Calculated properties

When the Fe_Ta defect (14-fold site) in tetragonal Ta2Se [No. 129] (1 in every 16 substituted) is calculated with HSE12s, the net spin moment of the cell is 4.074 μB and the largest spin moment on one atom is 3.486 μB. We ran vdW-DF on the I_S defect (site 1 of 3) in monoclinic Li5GaS4 [No. 11] (1 in every 16 substituted) and found that its net spin moment of the cell is 1 μB and its largest spin moment on one atom is 0.308 μB.